Computed values

* RbVF4·2H2O [C2/c], (11-1) surface, ending in Rb over H: r2SCAN+U specific surface energy 0.3 J/m^2
* BaZnBi2 [I4/mmm], (101) surface, ending in half a plane of Bi over Bi and Zn: r2SCAN+rVV10 specific surface energy 0.6 J/m^2
* Nb10LiO18 [#14], (0 0 1) surface plane, a half layer of O termination above O, Nb, a half layer of O, Nb, 2 O, Nb, O, O, O, Nb, O, Nb, Li, Nb, O, Nb, O, O, O, Nb, 2 O, Nb and 2 O: r2SCAN meta-GGA specific surface energy 1.3 J/m^2
* NiMnSe2 [P-3m1], (10-10) surface, ending in Se over NiMn: r2SCAN meta-GGA specific surface energy 0.6 J/m^2
* TiCu4Te4 [#121], (0 0 1) surface plane, Cu termination above 2 Te: r2SCAN meta-GGA specific surface energy 0.5 J/m^2
* alpha-SrCN2, (1 0 0) surface plane, N termination above Sr: r2SCAN meta-GGA specific surface energy 0.5 J/m^2
* Pd2Y7Se2 [#44], (0 1 0) surface plane, a half layer of YSe2 termination above Y: r2SCAN meta-GGA specific surface energy 0.8 J/m^2
* Pt3B [Imm2], (010) surface, ending in half a plane of PtB over Pt: r2SCAN meta-GGA specific surface energy 1.6 J/m^2